DFT results

We ran r²SCAN and r²SCAN+rVV10 on ZnMoTeO6 (P21212) and found that its n (E ∥ a) is 2.206, its refractive index for light polarized along the b axis is 2.256 and its nc is 1.972.

We ran r²SCAN and r²SCAN+rVV10 on Mg2HgSe3 (Cc) and found that its refractive index for light polarized along the b axis is 2.351, its refractive index for light polarized at θ = 87° from z and φ = 180° from x is 2.359 and its refractive index for light polarized at θ = 3° from z and φ = 0° from x is 2.391.

We ran r²SCAN and r²SCAN+rVV10 on KLaGeSe4 (P21) and found that its refractive index for light polarized at θ = 3° from z and φ = 0° from x is 2.097, its refractive index for light polarized along the b axis is 2.407 and its refractive index for light polarized at θ = 87° from z and φ = 180° from x is 2.417.

We ran r2SCAN on SrPdWO6 (P312) and found that its n (E ⊥ c) is 2.472 and its nc is 1.815.

We ran r2SCAN on BaLa2Ge2S8 (Cc) and found that its refractive index for light polarized at θ = 68° from z and φ = 0° from x is 2.262, its refractive index for light polarized along the b axis is 2.280 and its refractive index for light polarized at θ = 22° from z and φ = 180° from x is 2.326.

We ran r2SCAN on SrSnTeO6 (P312) and found that its n (E ⊥ c) is 1.851 and its nc is 1.687.

We ran r²SCAN and r²SCAN+rVV10 on SrAu2SiSe4 (I222) and found that its n (E ∥ a) is 2.803, its refractive index for light polarized along the b axis is 2.432 and its nc is 2.627.

We ran r2SCAN on Zn2Si2SbAs3 (C2) and found that its refractive index for light polarized at θ = 0° from z and φ = 180° from x is 3.417, its refractive index for light polarized along the b axis is 3.466 and its n (E ∥ a) is 3.531.

When CuAlTeSe (I212121) is calculated with r2SCAN, the n (E ∥ a) is 2.793, the refractive index for light polarized along the b axis is 2.808 and the nc is 2.798.

When ZnBeS2 (Pmc21) is calculated with r2SCAN, the n (E ∥ a) is 2.260, the refractive index for light polarized along the b axis is 2.285 and the nc is 2.298.

When GeI2 (P63mc) is calculated with r²SCAN and r²SCAN+rVV10, the n (E ⊥ c) is 2.874 and the nc is 2.292.

We ran r2SCAN on HgCd2SeS2 (Cmc21) and found that its n (E ∥ a) is 2.601, its refractive index for light polarized along the b axis is 2.601 and its nc is 2.622.

We ran r2SCAN on Mg3CrN4 (Pmn21) and found that its n (E ∥ a) is 2.368, its refractive index for light polarized along the b axis is 2.281 and its nc is 2.343.

When Ba2InSbSe5 (Cmc21) is calculated with r²SCAN and r²SCAN+rVV10, the n (E ∥ a) is 2.987, the refractive index for light polarized along the b axis is 2.623 and the nc is 2.669.

We ran r2SCAN on MgAl2Te3Se (P1) and found that its refractive index for light polarized at θ = 73° from z and φ = −82° from x is 2.434, its refractive index for light polarized at θ = 89° from z and φ = 9° from x is 2.451 and its refractive index for light polarized at θ = 17° from z and φ = 102° from x is 2.487.

When Cs2CdV2O6Cl2 (Cm) is calculated with r2SCAN, the refractive index for light polarized at θ = 4° from z and φ = 180° from x is 1.729, the refractive index for light polarized along the b axis is 1.808 and the refractive index for light polarized at θ = 86° from z and φ = 0° from x is 1.817.

We ran r²SCAN and r²SCAN+rVV10 on Ba4GeSiS8 (Pmc21) and found that its n (E ∥ a) is 2.237, its refractive index for light polarized along the b axis is 2.152 and its nc is 2.222.

We ran r²SCAN and r²SCAN+rVV10 on ordered Mg0.5Hg0.5Se (Cm) and found that its refractive index for light polarized at θ = 31° from z and φ = 0° from x is 2.539, its refractive index for light polarized at θ = 59° from z and φ = 180° from x is 2.558 and its refractive index for light polarized along the b axis is 2.642.

When sodium hexafluoroplatinate(IV) (P321) is calculated with r2SCAN, the n (E ⊥ c) is 1.479 and the nc is 1.451. As measured, Na2PtF6 (P321) has a refractive index of 1.469 (single crystal, middle principal value) and a refractive index of 1.448 (single crystal, least principal value).

We ran r2SCAN on MgBeSi2P4 (I-4) and found that its n (E ⊥ c) is 2.870 and its nc is 2.919.

When BaTa6O16 (Amm2) is calculated with r2SCAN, the n (E ∥ a) is 2.401, the refractive index for light polarized along the b axis is 2.126 and the nc is 2.196.

When Sr2ZnSnS5 (Cmc21) is calculated with r2SCAN, the n (E ∥ a) is 2.487, the refractive index for light polarized along the b axis is 2.397 and the nc is 2.389.

When bazirite (barium zirconium trisilicate) is calculated with r2SCAN, the n (E ⊥ c) is 1.687 and the nc is 1.696. Measurements on it find a refractive index of 1.6751 (bazirite, at 589 nm, in the basal plane) and a refractive index of 1.685 (bazirite, at 589 nm, along c).

We ran r2SCAN on ordered MgSe0.75S0.25 (Pmn21) and found that its n (E ∥ a) is 2.024, its refractive index for light polarized along the b axis is 2.023 and its nc is 2.048.